Simulation summary

amorphous 1:1:2 indium-gallium-zinc oxide, O atom (bonded to 2 In and 2 Zn; to 2 In and 1 Zn without the defect; 3.27 Å from the defect) at an O vacancy (charge +2; the missing O was bonded to 1 In, 1 Ga and 2 Zn; nearest metals Zn at 2.4 Å, In at 2.4 Å, Zn at 2.6 Å, Ga at 2.8 Å and Ga at 3.6 Å) by HSE06 on r2SCAN geometries (remark: such values missed their lab check; a learned potential made the glass; includes a lasting rearrangement of the glass) → quadrupole coupling C_Q of ¹⁷O 3.84 MHz